Calculated properties

Formula, Case, Method, Remark, O–Si bond length [Å], Distance from surface O to the bonded Hf atom of the adsorbate [Å]
α-cristobalite SiO2(101) with 4.9 Q³ silanols/nm², "surface O atom (bonded to Si, and to Hf of the adsorbate; 0.4 Å below the adsorbate-free surface's top heavy atom) beside the adsorbed product of the step O-Hf(C5H5)(NMe2)2* + H2O → O-Hf(NMe2)2(OH)* + CpH (earlier: HfCp(NMe2)3 binds at O-H and loses NMe2 as HNMe2), areal coverage of 0.61 per square nanometer", r²SCAN+rVV10, the product may have lower forms, 1.61, 1.95